First-principles data

Within ωB97X-D3(BJ), the transition state of the gas-phase protolysis Al(CH3CH(CH3)O)(CH3)2 + PH3 → Al(CH3)2(PH2) + CH3CH(CH3)OH (singlet pathway) is found to have a length of the forming H–O bond of 1.27 Å and a Mayer bond order of the forming H-O bond of 0.36. Within ωB97X-D3(BJ), the transition state of the gas-phase protolysis Si(OCH3)4 + N2H4 → Si(NHNH2)(OCH3)3 + CH3OH (singlet path) is found to have a length of the forming H–O bond of 1.21 Å and a Mayer bond order of the forming H-O bond of 0.46. the transition state of the gas-phase silylation Ir(acac)(cod) + SiHCl3 → Ir(SiCl3)(cod) + Hacac (singlet path, step 2 of 2; Hacac: acetylacetone (enol), acac: acetylacetonate, cod: 1,5-cyclooctadiene) was studied in ωB97X-D3(BJ), where its distance between the H and O atoms that become bonded in the reaction equals 1.72 Å and its H-O MBO (bond formed on reaction) equals 0.04. the transition state of the gas-phase addition Nb((CH3)3CN)(N(CH3)2)3 + CH3OH → Nb((CH3)3CNH)(N(CH3)2)3(CH3O) (singlet path) was studied in ωB97X-D3(BJ), where its breaking H–O bond length equals 1.23 Å, its MBO of the breaking H–O bond equals 0.46, its length of the forming Nb–O bond equals 2.35 Å, its Mayer bond order of the forming Nb-O bond equals 0.48, its length of the forming H–N bond equals 1.28 Å and its Mayer bond order of the forming H-N bond equals 0.39. Within ωB97X-D3(BJ), the precursor complex of the gas-phase proton-transfer ligand exchange Cu(acac)2 + (CH₃)₂NNH₂ → Cu(CH₃N(CH₃)NH)(acac) + Hacac (doublet; Hacac: acetylacetone (enol), acac: acetylacetonate) is found to have a distance between the H and O atoms that become bonded in the reaction of 2.35 Å and a H-O MBO (bond formed on reaction) of 0.00.